formula; space group; case; functional; remark; result
bixbyite indium oxide; Ia-3; In vacancy, 6-coordinate In site, mean In–O bond length 2.19 Å, spin-only moments 1 μB (charge 0) and 0 μB (charge -1); DFT-HSE06; "one charge is never the lowest (negative U); a lower electronic state was found; the host also self-traps holes; such values missed their lab check"; emission width at 0 K (hole capture at charge -1) 0.48 eV
gaseous Si2F6; -; name: hexafluorodisilane; ωB97M-V//ωB97X-D3(BJ); -; change in the cation's energy on relaxing from the neutral's geometry -1.36 eV
amorphous In-Zn mixed oxide with a molar In-to-Zn ratio of 1:5; -; "In atom (with a share of the trapped electrons; neighbours O at 2.09, 2.22, 2.23 and 2.31 Å; nearest metal In at 2.80 Å; 2.11 Å from the defect) at an O vacancy holding one H (charge -1; as H on metal; the missing O was bonded to 3 In; nearest metals In at 2.1 Å, In at 2.1 Å, In at 2.3 Å, In at 3.5 Å and Zn at 3.5 Å)"; DFT-r2SCAN; "not checked against measurements; a learned potential made the glass; it may ionize in a larger cell; metals trap two of the electrons, and in HSE06 such forms are almost never as stable as charge +1; without the cell's charged background, about 0.2 eV higher per unit of positive charge; with the core hole its sign may differ"; "initial-state In 1s binding-energy shift (relative to its element's mean in the defect-free film) 0.00 eV; initial-state In 1s binding-energy shift (relative to the same atom without the defect) 0.10 eV"
a-HfO2 slab with 6.7 surface OH per nm²; -; trimethylamine adsorbed, 10 Pa gas pressure, 1.19 nm² cell; transition-state theory on optB88-vdW//r²SCAN+rVV10; "not checked against measurements; one patch of a glass that a learned potential made"; log10 of the equilibrium fractional coverage by the intact molecule, ignoring reactions (250 °C) -2.6
amorphous SiO2 with 4.1 OH per nm²; -; "reaction O-H* + Ru(cymene)(chd) → O-Ru(chd)(cymene·H)* (Ru(cymene)(chd) = (1,3-cyclohexadiene)(p-cymene)ruthenium) at a full inhibitor layer of acetic acid (bound by AcOH + OH* → C2H3O2* + H2O; 3.4 per nm²), 1.45 nm² cell"; HSE06-D3(BJ)//r²SCAN+rVV10; "not checked against measurements; an unconfirmed saddle; one patch of a glass that a learned potential made; the slab has a lower form"; "transition-state energy (relative to the separated reactants) 2.32 eV; activation barrier (from the adsorbed state) 3.24 eV; shift of the transition-state energy by the inhibitor (inhibited less uninhibited surface, each at its best site) 1.96 eV"
pristine Cu(111); -; ordered monolayer of the thiol C2H6S (R-SH → RS* + ½ H2, R = ethyl); rev-vdW-DF2; "not checked against measurements; without the metal adatoms that real thiolates bind; a small difference, which magnifies errors"; "reaction energy per added molecule (on going from 3.64 to 4.55 per nm², negative if favourable) -1.3 eV; reaction energy per added molecule (on going from 4.55 to 5.21 per nm², negative if favourable) -1.0 eV"
cadmoselite (cadmium selenide); -; Zn replacing Cd, using elemental reference phases for the atomic chemical potentials; DFT-HSE06; not checked against measurements; "formation energy with Fermi level in mid gap -0.23 eV; most stable charge with Fermi level in mid gap 0.00 e; formation energy with Fermi level at valence band top (charge 0) -0.23 eV"
CH3NC(CH3)NC* → CH2NC(CH3)NC* + H* on Ir(111); -; -; r²SCAN+rVV10//rev-vdW-DF2; the same calculation in rev-vdW-DF2 missed its lab check; activation barrier from the adsorbed reactant 0.45 eV
atomic Cl adsorbed on Ru(0001), with a quarter layer of O in hcp hollows (2×2); -; coverage of 0.99 nm⁻²; RPBE; not checked against measurements; "adsorption energy (negative if bound) -2.88 eV; adsorption energy (against half a free Cl2 molecule) -1.58 eV"
amorphous SiOCN (hydrogen content 11 at.%, cell composition Si40O40N18C10H14); -; one H2O molecule, at rest in the deepest energy well of a single cell, centered 1.97 Å from the closest atom of the undisturbed matrix, with a closest contact of 1.88 Å between H and O; r²SCAN+rVV10; "the glass is a bond-switching model; for the intact gas, which may also react with the glass"; "harmonic wavenumber of the guest with the glass held still (7th highest mode) 200 cm-1; harmonic wavenumber of the guest with the glass held still (8th highest mode) 160 cm-1; harmonic wavenumber of the guest with the glass held still (9th highest mode) 100 cm-1"
180° domain wall on (100) in ferroelectric orthorhombic Pca2_1 Hf0.5Zr0.5O2 with La substituted for Hf at the wall; -; with the tetragonal pattern reversed and the polar layers in register, cations ordered in planes that alternate along c, charge -1, defect at (0, 0, 0) of the non-polar parent's cell, one defect per 51 Å² of wall, wall moving with oxygen crossing the cation plane; PBEsol on r²SCAN+rVV10 geometries; "not checked against measurements; the wall slides freely from some places; uncorrected for its images' field, which can attract the wall"; "highest overall climb for the wall to pass the defect (easier direction) 0.460 eV; highest overall climb for the wall to pass the defect (harder direction) 0.518 eV"
gas-phase dissociative ionization e⁻ + SiF4(thf) → SiF4⁺ + THF + 2 e⁻; -; thf: tetrahydrofuran; r²SCAN-D4//ωB97X-D3(BJ); not checked against measurements; thermochemical threshold energy at 0 K 14.99 eV
non-crystalline InGaZnO4 formed by cooling at 270 kelvin per picosecond; -; "In atom (bonded to 4 O and 1 H; to 5 O without the defect; 2.17 Å from the defect) at an O vacancy holding two H (charge 0; as two H on metals; the missing O was bonded to 2 In, 1 Ga and 1 Zn; nearest metals Ga at 1.8 Å, In at 2.2 Å, In at 2.3 Å, Zn at 2.3 Å and In at 3.6 Å)"; DFT-r2SCAN; "not checked against measurements; a learned potential made the glass; with the core hole its sign may differ"; "initial-state In 1s binding-energy shift (relative to its element's mean in the defect-free film) 0.40 eV; initial-state In 1s binding-energy shift (relative to the same atom without the defect) 0.44 eV"
C-type scandium oxide; -; complex formed by the O vacancy and F replacing O, minimum-energy configuration at every charge state; DFT-r2SCAN; not checked against measurements; "relaxation volume (charge +1, Fermi level at the valence band top) 1.3 Å³; relaxation volume (charge +1, Fermi level at the conduction band bottom) 2.6 Å³; slope of the formation energy with tensile biaxial strain in the (001) plane (charge +1, Fermi level at the valence band top, minimum over orientations) -28 meV/%; slope of the formation energy with tensile biaxial strain in the (001) plane (charge +1, Fermi level at the valence band top, maximum over orientations) 3 meV/%; slope of the formation energy with tensile strain under uniaxial stress along [110] (charge +1, Fermi level at the valence band top, minimum over orientations) -21 meV/%; slope of the formation energy with tensile strain under uniaxial stress along [110] (charge +1, Fermi level at the valence band top, maximum over orientations) 5 meV/%"
gaseous IrF(NH2)⁺; -; triplet, cation of: amidofluoroiridium; B2GP-PLYP-D3(BJ)//ωB97X-D3(BJ); spin-contaminated; electronic energy of the quintet relative to the triplet 0.34 eV
alpha-Al2O3; R-3c; interstitial Cu, charge +1; DFT-r2SCAN; rough, as an atom is too loosely held to be harmonic; "on-site force constant of Cu (softest direction) 5.4 eV/Å²; on-site force constant of Cu (intermediate direction) 5.4 eV/Å²; on-site force constant of Cu (stiffest direction) 18.4 eV/Å²"
cluster of 6 Ni atoms on the bare AlN(10-10) surface; -; adsorbed without reacting with the surface; HSE06+D3(BJ)//r²SCAN+rVV10; "the same calculation in r2SCAN+rVV10 missed its lab check; the program warned about an electronic state"; energy of the heaped or upright form less the flat-lying form 0.61 eV
AlMe2(OiPr) adsorbed on bare monoclinic ZrO2(-111); -; non-dissociative adsorption, θ = 0.75 nm⁻²; RPBE-D3//r²SCAN+rVV10; "not checked against measurements; counts from the monomer, though the vapour can be largely dimers"; adsorption energy (negative if bound) -2.79 eV
non-crystalline In–Ga–Zn oxide with [In]:[Ga]:[Zn] = 5:1:6; -; "In atom (neighbours O at 2.12, 2.15, 2.17 and 2.26 Å; H at 1.85 Å; nearest metal Zn at 3.14 Å; 1.85 Å from the defect) at an O vacancy holding two H (charge 0; as two H on metals; the missing O was bonded to 1 In, 1 Ga and 1 Zn; nearest metals Zn at 1.9 Å, Ga at 1.9 Å, In at 2.3 Å, Zn at 3.4 Å and Zn at 3.5 Å)"; LAK on r²SCAN geometries; "such values missed their lab check, which had only other elements; a learned potential made the glass"; "quadrupole coupling C_Q of ¹¹⁵In -172 MHz; field-gradient asymmetry η 0.67"
hexagonal La2O3; P-3m1; Al on La's site next to interstitial O, in its lowest form at each charge; DD-r²SCAN; "the pair may not be bound; not checked against measurements"; "relaxation volume (charge 0) -4.1 Å³; slope of the formation energy with tensile biaxial strain in the (001) plane (charge 0) 211 meV/%; slope of the formation energy with tensile strain under uniaxial stress along [100] (charge 0, minimum over orientations) -36 meV/%; slope of the formation energy with tensile strain under uniaxial stress along [100] (charge 0, maximum over orientations) 79 meV/%"
gas-phase reaction YCp2(tBu) → YCp2 + tBu; -; -; CCSD(T)//PBE0-D3(BJ); "not checked against measurements; the program warned about an electronic state"; bond dissociation enthalpy at 298 K 249.2 kJ/mol
Si(100)-(2×1) with one OH and one H on each dimer, all OH on the same side of the dimer row; -; etch step (*Si)2(*SiH)Si(OH) + HF(g) + H2O(g) → (*Si)(*SiH)SiF(OH) + *SiH + H2O(g) (HF breaking the Si-Si back bond, with H2O as the proton's relay), 1.18 nm² supercell; RPBE//r²SCAN+rVV10; "r2SCAN+rVV10 missed its lab check on barriers; a higher saddle may lie on the way"; "activation barrier (from the adsorbed state) 2.09 eV; transition-state energy (relative to the separated reactants) 1.43 eV; reverse barrier (from the adsorbed products) 1.87 eV"
I atom adsorbed on the Si-terminated NiSi2(111) surface; -; -; optB88-vdW//rev-vdW-DF2; the same calculation in rev-vdW-DF2 missed its lab check on binding energies; "harmonic free energy of adsorption at 10 Pa (200 °C) -1.54 eV; harmonic free energy of adsorption at 10 Pa (300 °C) -1.34 eV; harmonic free energy of adsorption at 10 Pa (400 °C) -1.14 eV"
bare Mo(110); -; "Mo(CO)6 adsorbed on a full inhibitor layer of methanesulfonic acid (bound by MeSO3H → CH3SO3* + ½ H2; 5.9 per nm²), 1.54 nm² cell"; r²SCAN+rVV10; not checked against measurements; molecular adsorption energy (negative if bound) -0.49 eV